Calculated properties

yttrium niobium iron silicide Y<sub>2</sub>NbFeSi<sub>2</sub> (space group P-4m2, #115), Ru<sub>Fe</sub> center, on 1 of 4 sublattice sites by PBEsol -> substitution energy E<sub>sub</sub> -0.58 eV
In<sub>4</sub>NP<sub>2</sub>As (space group P1, #1), Pb<sub>In</sub> center (site 3 of 4), on 1 of 16 sublattice sites by HSEsol (remark: doubtful: the moment doesn't fit the electron count, so bands are partly filled on this k-mesh) -> calculated largest E<sub>g</sub> near the Fermi energy 0.876 eV, calculated occupied-unoccupied gap 0.000 eV, total spin moment per cell 0.500 Bohr magnetons, maximum atom-resolved spin moment 0.127 Bohr magnetons
nickel platinum silicide NiPt<sub>3</sub>Si<sub>4</sub> (space group Pm, #6) by PET-OMat-S (machine-learned potential) -> formation energy -0.61 eV per atom
BaAg<sub>2</sub>SiSTe<sub>3</sub> (space group Cm, #8), Sb<sub>Si</sub> center, on 1 of 4 sublattice sites by optB88-vdW (remark: doubtful: it includes the strain energy of another functional's geometry) -> substitution energy E<sub>sub</sub> 1.32 eV